r2SCAN meta-GGA gives GdPdAl [Pnma, No. 62] an atomic volume of 20.1 Å³/atom. r2SCAN meta-GGA predicts that GdFeO3-type bismuth manganese trioxide has an atomic volume of 11.9 Å³/atom.